When a N-on-O substitution paired with an O-site vacancy in IGZO (space group P2/m) (Ga and Zn ordered in rows, charge 0, spin 1/2, on the O site with 2 Ga and 2 Zn at a mean 1.99 Å and the O site with 2 Ga and 2 Zn at a mean 2.03 Å, about C1 symmetry, nucleus: In with 6 O at 2.14 to 2.22 Å, 3.6 Å from the atom with the most spin) is calculated with HSE06 hybrid DFT (remark: this charge is never the stable one; the isotropic part lacks core polarization), the smallest-magnitude principal value of the ¹¹⁵In hyperfine tensor is 66.2 MHz, the A(¹¹⁵In) principal value (second largest in magnitude) is 66.5 MHz and the A(¹¹⁵In) principal value (largest in magnitude) is 71.9 MHz.
When the reaction Ta-O + H2 → Ta-H + H-O of one molecule with one Ta-O bond in Ta2O5 (amorphous) (for one representative 2.02 Å Ta–O bond, attacked Ta coordinated by 6 O, leaving O by 2 Ta, Ta–O–Ta angle 167°) is calculated with r2SCAN+rVV10 (remark: a learned potential made the glass), the ΔZPE of the pre-reaction complex (vs. free molecule + bare glass) is 0.07 eV.
When boron nitride (space group F-43m) (under (111)[-1-12] shear, all other stress components relaxed) is calculated with r2SCAN meta-GGA, the shear-induced dilatation at 1.4% shear strain is 0.0 %, the shear-induced dilatation at 3.5% shear strain is 0.0 %, the shear-induced dilatation at 7% shear strain is 0.1 %, the shear-induced dilatation at 10.5% shear strain is 0.3 %, the shear-induced dilatation at 14% shear strain is 0.5 % and the shear-induced dilatation at 17.5% shear strain is 0.9 %.
We ran rev-vdW-DF2 on r2SCAN+rVV10 geometries on one Ne atom in densified amorphous SiO2 (at one cell's lowest site, centred 2.77 Å from the nearest atom of the undisturbed glass, closest contact Ne to O 2.79 Å) (remark: not checked against measurements; the glass is a bond-switching model) and found that its solution energy E_sol (gas-phase reference, negative = bound) is -0.04 eV.
We ran r2SCAN+rVV10 on wurtzite Al0.83Sc0.17N with Gd on 8.33% of the cation sites (stress-free, one quasi-random Al36Sc8Gd4N48 cell) and found that its √(C33^D/ρ) is 8.63 km/s.
We ran r2SCAN+rVV10 on the band of the symmetric C-H stretch of CH3 bonded to C (3 modes per cell) at the reacting site after the step N-H* + Hf(NEtMe)4 → N-Hf(NEtMe)3* + HNEtMe on β-Si3N4(0001) functionalized with NH2 at 6.0/nm² and NH at 6.0/nm² (1.5 nm² surface cell) (remark: such values missed their lab check in r2SCAN+rVV10; the product may have lower forms) and found that its intensity-weighted band center in the harmonic approximation is 3007 cm⁻¹, its Morse-estimated fundamental ν01 is 2878 cm⁻¹ and its ω_harm (D in place of H) is 2161 cm⁻¹.
When a P-site vacancy in cubic gallium phosphide (charge 0, spin 1/2, about Cs symmetry, nucleus: P with 4 Ga at 2.35 to 2.39 Å, 4.54 Å from the atom with the most spin, mean of 2 alike) is calculated with DD-PBE0 on HSE06 geometries (remark: this charge is never the stable one; the isotropic part lacks core polarization), the isotropic hfcc a(³¹P) is 56.0 MHz and the ³¹P anisotropic hyperfine coupling constant b (A∥ = a + 2b) is 9.00 MHz.
We ran ωB97M-V/SMD//B3LYP-D4 with 12 explicit outer waters on aqueous C3H4O3²⁻ (singlet; ligand, in any protonation state: L-lactate) and found that its average total charge on the outer waters (IAO analysis) is -0.75 e.
We ran ωB97M-V/SMD//B3LYP-D4 on the first intermediate in the aqueous cleavage of the Si-O bond of Si(OH)2F-OSi(OH)3 (a cluster model of SiO2) by HF2⁻ (3 further explicit waters, etchant at 1 mol/L, associative path; at this point: adduct) and found that its Si-O Wiberg bond order (bond to the leaving group) is 0.66, its IAO net charge q(Si) of the central atom is 1.95 e and its IAO atomic charge on the departing O atom is -1.03 e.
When a regular Si-Si bond with added 2 F near the interface of SiO2 on Si(001) (distance from interface 2 into the amorphous SiO2: 0.2 Å) is calculated with HSE06 hybrid DFT (remark: one site in one model; shallow levels aren't counted), the charge state stable for all Fermi levels in the Si band gap is 0.00 e.
We ran PBE0-D3(BJ)//ωB97X-D3(BJ) on gaseous Pb(OH) (name: hydroxolead) (remark: not checked against measurements) and found that its vertical IP is 7.11 eV, its adiabatic ionisation energy is 7.01 eV, its EA_vert is 0.70 eV, its adiabatic electron affinity is 0.81 eV and its vertical detachment energy of the anion is 0.86 eV.
When MoO2Cl2 adsorbed on a full inhibitor layer of butanethiol (bound by BuSH → C4H9S* + H*; 0.8 per nm²) on bare amorphous HfO2 (1.19 nm² cell) is calculated with transition-state theory on HSE06-D3(BJ)//r2SCAN+rVV10 (remark: not checked against measurements; one patch of a glass that a learned potential made; with estimated vibrations), the Arrhenius activation energy of molecular desorption at 400 °C is 2.55 eV, the log10[k_des,mol (s⁻¹)] at 250 °C is -6.0, the log10[k_des,mol (s⁻¹)] at 400 °C is -0.5 and the log10[k_des,mol (s⁻¹)] at 550 °C is 3.0.